{"formula": "hexagonal Pd3Cu (0001)", "sg": "P6_3/mmc", "case": "4.4 Å thick", "xc": "HSE", "remark": "doubtful", "density of states within about 0.2 eV of the Fermi level [states/eV per atom]": 0.813}
{"formula": "cubic BaSrIn (110)", "sg": "F-43m", "case": "11.5 Å thick", "xc": "r²SCAN", "density of states within about 0.2 eV of the Fermi level [states/eV per atom]": 1.488}
{"formula": "monoclinic AuAsTe", "sg": "C2/m", "xc": "mTASK", "density of states within about 0.2 eV of the Fermi level [states/eV per atom]": 0.217}
{"formula": "hexagonal La2Cu6P3 (10-10)", "sg": "P-62m", "case": "18.5 Å thick", "xc": "BEEF-vdW", "density of states within about 0.2 eV of the Fermi level [states/eV per atom]": 0.424}
{"formula": "ScAuAgGa", "case": "(110) film, ~9 Å thick, outermost Ag replaced by Li", "xc": "BEEF-vdW", "remark": "doubtful: the average over energy may be far from the value at the Fermi level itself, and can even change the other way", "density of states within about 0.2 eV of the Fermi level [states/eV per atom]": 0.512}
{"formula": "lacunar spinel Ti4GaS8 (001)", "case": "14.8 Å thick", "xc": "r²SCAN", "density of states within about 0.2 eV of the Fermi level [states/eV per atom]": 0.649}
{"formula": "hexagonal Mg4Rh2SnGe (11-20)", "sg": "P-6m2", "case": "11.0 Å thick", "xc": "HSE", "density of states within about 0.2 eV of the Fermi level [states/eV per atom]": 0.317}
{"formula": "orthorhombic Ni3Al2", "sg": "Fdd2", "xc": "HSE", "density of states within about 0.2 eV of the Fermi level [states/eV per atom]": 0.347}